First-principles data

With r2SCAN meta-GGA, we obtain for interstitial Fe in ZnInGaO4 in R3m (ordered model, charge +3, 5 unpaired electrons) a radial distance R of the 3 nearest Zn atoms from Fe of 2.47 Å and a k_stretch(Fe–Zn) for the 3 nearest Zn atoms of 6.2 eV/Å².